Crystal	System	Method	Remark	Adsorption-induced vacuum level shift ΔE_vac (relative to the surface without adsorbate) [eV]
OCH3-terminated α-cristobalite SiO2(101) (4.9 OCH3/nm²)	reacted CO (turned into C2H3O (with CH3 from the slab, on O)), coverage 0.61 per nm²	r²SCAN on r²SCAN+rVV10 geometries	other products may be lower	0.39
hydroxylated m-HfO2(-111) with 2.3 terminal OH, 2.3 bridging OH and 2.3 H2O per nm²	reacted HBr (split into Br (on Hf) and H (on O)), coverage 0.76 per nm²	r²SCAN on r²SCAN+rVV10 geometries	other products may be lower	0.23